| Crystal | Case | Method | Remark | Result |
|---|---|---|---|---|
| α-cristobalite SiO2(101) with a surface fluorine density of 4.9 nm⁻² | etch step (*O)SiF3 + HF(g) + HF(g) → *OH + HF(g) + SiF4(g) (HF breaking the last Si-O back bond, with a second HF as the proton's relay; once the site has reacted with 2 HF), A_cell = 1.63 nm² | HSE06-D3(BJ)//r²SCAN+rVV10 | - | lowest unoccupied energy level of the slab relative to vacuum after the reaction step and removal of any gaseous product -2.08 eV |
| bare (111)-oriented silver surface | ordered monolayer of the thiol C18H38S (R-SH → RS* + ½ H2, R = octadecyl), areal density 5.56 nm⁻², 2-molecule supercell | BEEF-vdW on rev-vdW-DF2 geometries | this kind of calculation missed its lab check; without the metal adatoms that real thiolates bind; such changes were mostly too negative | coating-induced work function change -0.69 eV |
| bare (110)-oriented tungsten surface | ordered monolayer of the phosphonic acid C12H27O3P (R-PO(OH)2 → RPO3* + H2, R = dodecyl), areal density 4.04 nm⁻², 2-molecule supercell | BEEF-vdW on rev-vdW-DF2 geometries | this kind of calculation missed its lab check; such changes were mostly too negative | coating-induced work function change -1.57 eV |
| RuO4 adsorbed on freestanding graphene | associative (non-dissociative) adsorption at 0.77 nm⁻² | RPBE-D3//r²SCAN+rVV10 | not checked against measurements | electronic adsorption energy ΔE_ads, exothermic negative -0.49 eV |
| Si(110) slab with one H adsorbed on each Si atom of the top layer | reaction BuSH → SBu* + H* (by S-H scission, opening one of the surface's Si-Si bonds; BuSH = butanethiol), in-plane cell area 1.25 nm² | ωB97M-V//r²SCAN+rVV10 | r2SCAN+rVV10 missed its lab check on barriers | surface reaction barrier starting from the adsorbed state 1.78 eV; transition-state energy referenced to the reactants at infinite separation 1.31 eV |
| amorphous HfO2 surface bearing 6.7 OH groups per nm² | reaction O-[C3H7Cl2Si]* + Hf(NMe2)4 → O-Hf(NMe2)3* + [C3H7Cl2Si]NMe2* (Hf(NMe2)4 = tetrakis(dimethylamido)hafnium) at a full inhibitor layer of trichloro(propyl)silane (bound by Si(nPr)Cl3 + H* → SiC3H7Cl2* + HCl; 2.5 per nm²), in-plane cell area 1.19 nm² | r²SCAN+rVV10 | not checked against measurements; one patch of a glass that a learned potential made | transition-state energy referenced to the reactants at infinite separation 1.72 eV; surface reaction barrier starting from the adsorbed state 2.62 eV |
| Cu (111), bare | reaction Hf(NMe2)4 → C8H23HfN4* + H* (by C-H scission; Hf(NMe2)4 = tetrakis(dimethylamido)hafnium) at a full inhibitor layer of butylamine (bound by BuNH2 → C4H10N* + ½ H2; 6.1 per nm²), surface cell area 1.48 nm², p = 10 Pa | transition-state theory on rev-vdW-DF2//r²SCAN+rVV10 | not checked against measurements; a surface atom is drawn up, over an unknown barrier; from a constrained structure, not a true saddle; the final products' energy is unknown; with estimated vibrations | log10 of the net rate per site in s⁻¹ at 150 °C, for this reaction in the absence of competing ones -54.4; log10 of the net rate per site in s⁻¹ at 250 °C, for this reaction in the absence of competing ones -45.1; log10 of the net rate per site in s⁻¹ at 350 °C, for this reaction in the absence of competing ones -38.7 |
| intermediate of the gas-phase ligand exchange Al(CH3CH(CH3)O)(CH3)2 + AlH3 → AlH(CH3)2 + AlH2(CH3CH(CH3)O) | spin multiplicity 1, containing both the breaking and the forming bonds | ωB97X-D3(BJ) | - | separation of the aluminum and oxygen atoms between which the reaction forms a bond 1.83 Å; Al-O MBO (bond formed on reaction) 0.66 |
| crystalline silicon (Fd-3m) with 7.7×10²⁰ cm⁻³ of antimony impurities occupying 1.56% of the lattice sites | periodic dopants in charge state q = 0, undoped lattice parameters from r2SCAN, w/o SOC | r2SCAN meta-GGA | the same calculation in HSE06 missed its lab check | optical effective mass of the undoped host in the rigid-band approximation at the same electron concentration 0.362 m0; unscreened plasma frequency ħω_p (rigid-band model of the undoped host, same electron density) 1.72 eV |
| a-In–Ga–Zn–O with cation ratio In:Ga:Zn = 3:1:2 | O atom (bonded to 4 In at 2.12 to 2.22 Å), defect-free, melt-quenched sample 7 | HSE06 on r²SCAN geometries | such values missed their lab check; a learned potential made the glass | ¹⁷O C_Q -2.09 MHz |
| the gas-phase dissociation Ti(SH)4 → Ti(SH)3 + SH | - | B2GP-PLYP-D3(BJ)//ωB97X-D3(BJ) | not checked against measurements | bond dissociation energy at 0 K 3.36 eV |
| solid Ru(C5Me5)(C6H5BN) (C6H5BN has SMILES N#CB1C=CC=C[CH-]1) | molecular solid, space group: P21/c, formula units per primitive cell: 4 | PBE0-D4//rev-vdW-DF2 | the same calculation in rev-vdW-DF2 missed its lab check on differences between like compounds | static energy of sublimation ΔE_sub, phonons and molecular vibrations excluded 115.5 kJ mol⁻¹; Δ_subH at 298 K (approximated by static Δ_subE − 2RT) 110.6 kJ mol⁻¹; D4 contribution to ΔE_sub (static) 106.3 kJ mol⁻¹ |